Simulation summary

Compound & Space group & Theory & Result \\
\hline
NiPt4Cu & P4/mmm & r2SCAN with spin–orbit coupling & orbital moment per Ni atom (M ∥ c) 0.021 μB; orbital magnetic moment of nickel with spins along the a axis 0.000 μB \\
Co5Ru & Amm2 & r2SCAN with spin–orbit coupling & orbital magnetic moment of ruthenium with spins along the a axis 0.006 μB; Ru orbital moment for magnetization along the b axis 0.017 μB \\
CrTi2S4 & C2/m & r2SCAN with spin–orbit coupling & Cr orbital moment for magnetization along the b axis -0.012 μB; orbital moment of Cr with magnetisation in the [−0.12 0 1] direction -0.013 μB \\
Bi2MnO6Zn & P4mm & r2SCAN with spin–orbit coupling & orbital magnetic moment of manganese with spins along the a axis -0.016 μB \\
Co2SnTi & P6_3/mmc & r2SCAN with spin–orbit coupling & orbital moment per Ti atom (M ∥ c) -0.016 μB \\
Zr4MnN2 & Cmcm & r2SCAN with spin–orbit coupling & orbital moment per Mn atom (M ∥ c) 0.002 μB; orbital magnetic moment of manganese with spins along the a axis 0.004 μB \\
Cl12MoSe2 & Fdd2 & r2SCAN with spin–orbit coupling & orbital moment per Mo atom (M ∥ c) -0.112 μB; orbital magnetic moment of molybdenum with spins along the a axis -0.073 μB \\
Co3FeHf2 & R-3m & r2SCAN with spin–orbit coupling & orbital moment per Hf atom (M ∥ c) -0.037 μB; orbital magnetic moment of hafnium with spins along the a axis -0.036 μB \\
Ru4TiV3 & Pmmm & r2SCAN with spin–orbit coupling & orbital moment per Ti atom (M ∥ c) -0.001 μB \\
CuMnTeS & R3m & r2SCAN with spin–orbit coupling & Mn orbital moment for magnetization along the b axis 0.013 μB; Te orbital moment for magnetization along the b axis 0.024 μB; orbital moment of Cu with magnetisation in the [0.58 0.29 1] direction 0.001 μB; orbital moment of Mn with magnetisation in the [0.58 0.29 1] direction 0.003 μB; orbital moment of Te with magnetisation in the [0.58 0.29 1] direction 0.012 μB \\
Ni4Pd2Pt & Cmmm & r2SCAN with spin–orbit coupling & orbital magnetic moment of palladium with spins along the a axis 0.025 μB; orbital magnetic moment of platinum with spins along the a axis 0.076 μB; orbital moment per Pd atom (M ∥ c) 0.023 μB; orbital moment per Pt atom (M ∥ c) 0.078 μB \\
FePd6Au & P4/mmm & r2SCAN with spin–orbit coupling & orbital moment per Fe atom (M ∥ c) 0.066 μB; μ_orb of Fe (spins ∥ [110]) 0.062 μB; μ_orb of Au (spins ∥ [110]) 0.010 μB \\